Simulation summary

Ni0.875Mg0.125TiO3 [R-3], random substitutional alloy by r2SCAN+U => volume 10.1 Å³ per atom
Sb2S0.312Se2.688 [Pnma], random substitutional alloy by r2SCAN+rVV10 => mean nearest neighbour distances (Sb–S) 2.59 Å, mean nearest neighbour distances (Sb–Se) 2.70 Å
Fe2CuGe2 [Pmma], (100) face, a half-occupied layer of FeCu termination above FeGe2 by r2SCAN => moment within spheres of topmost atoms (Fe) 2.91 μB
Ca2Ge7O16 [P-4b2], vanadium substitutional on germanium, site 4g at 0.37 0.87 0 by r2SCAN with HSE06 band edges => unpaired electrons (charge +1) 0.00, unpaired electrons (charge 0) 1, unpaired electrons (charge -1) 2
C15 ZrCo2 [Fd-3m], (110) face, ZrCo termination above Co and, on the other side, Co termination above ZrCo by r2SCAN => mean surface energy 2.43 J/m², mean tensile surface stress averaged over directions 1.6 N/m
Ti2Ru3As2 [R3m], S_As center, site 3a at 0 0 0.74 by r2SCAN with HSE06 band edges => transition level above valence band (+1/-1) 0.68 eV, transition level below conduction band (+1/-1) 0.21 eV
Zn3BeSe4 [I-42m], (110) face, Se termination above 2 Zn, from the bulk band edges by HSE06 => electron affinity 3.30 eV
Ba3MoN3 [P63/m], (0001) face, Ba3MoN3 termination above Ba3MoN3 by r2SCAN+rVV10 => outer atoms move out from slab middle (Ba) -0.03 Å, outer atoms move out from slab middle (Mo) -0.03 Å, outer atoms move out from slab middle (N) -0.14 Å
ZnSi(As0.8905P0.1095)2 [I-42d], random substitutional alloy by r2SCAN => mixing energy 2.6 meV/atom, interaction parameter 0.054 eV per shared site, density 4.58 g/cm³, volume above Vegard's law 0.0 %
tetragonal thallium monosulfide [I4/mcm], (301) face, S termination above 2 Tl, from the bulk band edges by HSE06 => electron affinity 3.93 eV
LaY3O6 [C2], Cl_O center, site 4c at 0.16 0.41 0.02, in the growth that favours it most by r2SCAN with HSE06 band edges (remark: further charges may be stable) => formation energy with Fermi level at valence band top (charge +1) -2.13 eV
Nb0.5Ta0.5S2 [P63/mmc], random alloy by r2SCAN+rVV10 => volume 19.6 Å³ per atom
ordered RbZnAs0.5P0.5 [P-6m2], O_P center, in the growth that favours it most by r2SCAN+rVV10 with HSE06 band edges (remark: further charges may be stable) => formation energy with Fermi level in mid gap 2.74 eV
CdAl4As4Se [R3m], V_Cd center, in the growth that favours it most by r2SCAN with HSE06 band edges (remark: further charges may be stable) => formation energy with Fermi level at valence band top (charge -1) 2.28 eV, formation energy with Fermi level at valence band top (charge -2) 3.36 eV
Ba4CaMg [P4/mmm], (100) face, Ba2Mg termination above Ba2Ca by r2SCAN => work function 2.59 eV
Zn2(BO3)(OH) [P21], (10-1) face, OH termination above Zn by r2SCAN => outer atoms move out from slab middle (H) -0.07 Å, outer atoms move out from slab middle (O) -0.97 Å
Y4Al2O9 [P21/c], Mg on Al's site, site 4e at 0.35 0.68 0.89 by r2SCAN with HSE06 band edges => emission width at 300 K (electron capture at charge 0) 0.78 eV
BaPdTe [P63/mmc], (0001) surface, ending in half a plane of Ba over PdTe, from the bulk band edges by r2SCAN+rVV10 (remark: The ionisation energy lies outside the usual range, so it may be wrong) => ionization potential 1.54 eV
DyScSb [P4/nmm], (101) face, Sb termination above Sc by r2SCAN+rVV10 => work function 4.16 eV
triclinic silver dimolybdate, H_i center, in equilibrium with the phases into which the crystal would decompose by r2SCAN with HSE06 band edges (remark: further charges may be stable) => formation energy with Fermi level in mid gap 0.44 eV
Sr2TeF2 [I4/mmm], N_Te center, in the growth that favours it most by r2SCAN with HSE06 band edges => formation energy with Fermi level in mid gap 2.14 eV
ordered CdGe0.5Si0.5As2 [I-4], Al_Si center by HSE06 => transition level above valence band (0/-1) 0.02 eV, transition level below conduction band (0/-1) 0.99 eV
ordered Hf0.8Ti0.2N [I4/m] by r2SCAN => energy of formation -1.89 eV per atom
Ge2ON2 [Cmc21], Al on Ge's site by r2SCAN with HSE06 band edges (remark: further charges may be stable) => zero phonon line (electron capture at charge 0) 3.04 eV, relaxation energy (electron capture at charge 0) 0.83 eV, mean phonon energy (electron capture at charge 0) 66 meV, lower bound on the Huang Rhys factor (electron capture at charge 0) 12.5, classical barrier to nonradiative capture (electron capture at charge 0) 1.48 eV, emission peak if radiative (electron capture at charge 0) 2.21 eV
orthorhombic inverse perovskite Ca3SiO [Pnma], (001) face, 2 Ca termination above Ca, from the bulk band edges by r2SCAN (remark: The ionisation energy lies outside the usual range, so it may be wrong) => ionization potential 1.72 eV
CeB2C [R-3m], (0001) face, Ce termination above Ce and B6C3 by r2SCAN => work function 2.89 eV
rhombohedral antimony telluride, Ti_i center by r2SCAN+rVV10 with HSE06 band edges (remark: further charges may be stable) => unpaired electrons (charge +3) 1
Ni2Si0.625Ge0.375O4 [Fd-3m], random alloy by r2SCAN+U => energy of formation -1.87 eV per atom
Ca9CdO10 [C2/m], In on Cd's site, in the growth that favours it most by r2SCAN with HSE06 band edges => formation energy with Fermi level at valence band top (charge +1) -2.56 eV, formation energy with Fermi level at valence band top (charge -1) 5.79 eV
quartz (silica) [P3221], F_i-B_Si complex by HSE06 (remark: B_Si–F_i can rearrange into a lower defect; F_i can rearrange into a lower defect) => binding energy (positive if they attract) (B_Si(-1) + F_i(0) → B_Si–F_i(-1)) 0.64 eV
BaMg2Bi2 [I4/mmm], (101) face, a half-occupied layer of Ba termination above Mg by r2SCAN+rVV10 => computed gap at face 0.46 eV
CdI2-type zirconium diselenide, Nb_Zr center, in the growth that favours it most by r2SCAN+rVV10 with HSE06 band edges => formation energy with Fermi level at valence band top (charge +1) 0.15 eV, formation energy with Fermi level at valence band top (charge 0) 0.65 eV, formation energy with Fermi level at valence band top (charge -1) 1.42 eV